- BaHf2S4 [P2/m]: r2SCAN, for the best-conducting or the mean polarisation energy of the lowest plasmon for the best-conducting or the mean polarisation 1.82 eV
- K2TlSb [Fm-3m]: HSE net moment 0.00 μB per atom